Calculated properties

LiCuClBr (space group P3m1) was studied in WC, where its CBM effective mass equals 0.29 m_0.

Within DFT-PBE, In2Te5 (space group I4/m) (remark: doubtful) is found to have a CBM effective mass of 0.33 m_0.

Within DFT (LDA), CdAl2SO3 (space group R-3m) is found to have a CBM effective mass of 0.25 m_0.

A 2D sheet of AlSe (space group C2/m) (1L) was studied in rev-vdW-DF2, where its CBM effective mass equals 0.34 m_0.

MgZnSiGeO6 (space group R3) was studied in DFT-PBE, where its CBM effective mass equals 0.33 m_0.

BeZn3S4 (space group P-43m) was studied in DFT-PBE, where its CBM effective mass equals 0.22 m_0.

ZrPtS4 (space group Imma) was studied in DFT-PBEsol, where its CBM effective mass equals 0.40 m_0.

Mg2SnGeN4 (space group Pc) was studied in DFT-PBE, where its CBM effective mass equals 0.20 m_0.

Within DFT (LDA), a 2D sheet of InGa3Se4 (space group Cm) (1L) is found to have a CBM effective mass of 0.15 m_0.

Within DFT (LDA), a 2D sheet of CdCl2 (space group R-3m) (2 ML) is found to have a CBM effective mass of 0.39 m_0.

Within PBE+rVV10L, In2AlGaS2Se2 (space group Pm) is found to have a CBM effective mass of 0.15 m_0.

In2ScGaAl2N6 (space group Cm) was studied in LAK, where its CBM effective mass equals 0.25 m_0.